Computed values

At the r²SCAN level, rhombohedral GeSc2STe3 (#160) (+0.5% biaxial strain in the (0001) plane) shows a DOS within ~0.2 eV of EF of 0.247 states/eV per atom. At the HSE level, trigonal CuAsS (#164) (on the lattice of CuAsSe) shows a DOS within ~0.2 eV of EF of 0.234 states/eV per atom. According to DFT-LDA, hexagonal InNi2Mg (#194) has a DOS within ~0.2 eV of EF of 0.601 states/eV per atom. According to GGA-PBEsol, tetragonal WTi2 (#139) (-3% biaxial strain in the (001) plane) has a DOS within ~0.2 eV of EF of 1.623 states/eV per atom, an average electron speed at the Fermi level of 2.883 10⁵ m/s, an E_strain of 21.43 meV/atom and a half-trace of the in-plane stress tensor (compression negative) of -7.685 GPa. At the r²SCAN level, tetragonal In4Ag2Zr (#123) shows a DOS within ~0.2 eV of EF of 0.297 states/eV per atom. At the r²SCAN level, tetragonal Al5AuLa (#123) shows a DOS within ~0.2 eV of EF of 0.273 states/eV per atom. According to BEEF-vdW, ZrAlC2 (P4/mmm) has a DOS within ~0.2 eV of EF of 0.619 states/eV per atom and an average electron speed at the Fermi level of 4.440 10⁵ m/s. At the r²SCAN level, Ti2Au (I4/mcm) shows a DOS within ~0.2 eV of EF of 1.289 states/eV per atom, an orientationally averaged unscreened plasma frequency of 3.179 eV, a Drude plasma frequency for light polarized in the basal plane of 2.887 eV, a bare c-axis plasma frequency ωp,c of 3.693 eV, a direction-averaged resistivity scaling figure of merit (ρ0λ) of 11.28 10⁻¹⁶ Ω m² and a bulk resistivity × MFP, basal plane of 13.97 10⁻¹⁶ Ω m². According to rev-vdW-DF2, hexagonal TiHfSi (#189) has a DOS within ~0.2 eV of EF of 0.559 states/eV per atom. According to rMS-RPBEl, L12 Rh3Ti (-3% uniaxial strain along [001]) has a DOS within ~0.2 eV of EF of 0.859 states/eV per atom, an average electron speed at the Fermi level of 4.162 10⁵ m/s, an E_strain of 10.23 meV/atom and a longitudinal stress in uniaxial tension (+) or compression (−) of -7.485 GPa. According to HSE, hexagonal Ti2As (#189) (remark: doubtful: the average over energy may be far from the value at the Fermi level itself, and can even change the other way) has a DOS within ~0.2 eV of EF of 0.649 states/eV per atom. According to TPSS, rhombohedral CuK2RbCsAs2 (#160) has a DOS within ~0.2 eV of EF of 0.545 states/eV per atom, a spin polarization near the Fermi level of -65.28 % and a maximum atom-resolved spin moment of 0.176 μB.